Simulation summary

[HSE12s] IrCo2PdGa4 (No. 166): net magnetic moment = 0.41 μB per atom